Calculated properties

According to r2SCAN+D3(BJ), Ge at the Ga position (Ge_Ga) (site 3 of 4) in Ga3PSb2 (space group R3, no. 146) (sublattice concentration 1/24) has a computed energy of the lowest unoccupied state relative to the highest occupied state of 0.000 eV.
According to DFT-HSE06, titanium tungsten chromium nitride (TiWCr2N2) (space group P4mm, no. 99) (remark: doubtful: it includes the strain energy of another functional's geometry) has an E_f of -0.36 eV atom⁻¹.
At the DFT-HSE06 level, Ru at the Rh position (Ru_Rh) (next to 6 Al and 3 U) in U-Rh-Al compound URhAl (space group P-62m, no. 189) (Ru doping level: 11.1%) shows a N(E) within ~0.4 eV of E_F of 0.533 states/eV per atom, a spin polarization around the Fermi energy of 8.02 %, a total spin magnetic moment of the cell of 20.69 Bohr magnetons and a largest local spin magnetic moment μ_spin of 1.996 Bohr magnetons.
At the DFT-r2SCAN level, Ag at the Zn position (Ag_Zn) in Ca-Au-Zn-Ga compound CaAu2Zn2Ga2 (space group R-3m, no. 166) (sublattice concentration 1/8) shows a substitution energy of 0.23 eV.